C on Si's site near the interface of SiO2 on 4H-SiC(11-20), 0.9 Å into the 4H-SiC from interface 1, at a site bonded to 3 C + 1 O / HSE06 hybrid DFT (remark: one site in one model; one charge is only metastable; this method missed its lab check; includes rebonding) / vertical level above valence band of 4H-SiC (charge +1 to 0): 1.51 eV / relaxation energy after the vertical transition (charge +1 to 0): 1.78 eV / mass-weighted displacement ΔQ between the charge states (+1/0): 3.9 amu^½ Å